{"formula": "InGaZnO4 in a low-density amorphous state at 5.24 g/cm³", "case": "Ga atom (bonded to 4 O; 3.65 Å from the defect) at interstitial H (charge -1; as H on metal; nearest metals Zn at 1.7 Å, Zn at 1.8 Å, Zn at 2.9 Å, In at 3.0 Å and Ga at 3.6 Å)", "xc": "LAK on r2SCAN geometries", "remark": "such values missed their lab check; a learned potential made the glass; usually not the lowest form at this charge; includes a lasting rearrangement of the glass", "quadrupole interaction constant C_Q of the ⁷¹Ga nucleus [MHz]": 5.6}